Computed values

formula  space group  method  formation enthalpy [eV/atom]
Pt3Sb2  Ibam  r²SCAN  -0.4
TlAsO2  Cc  r²SCAN+rVV10  -1.2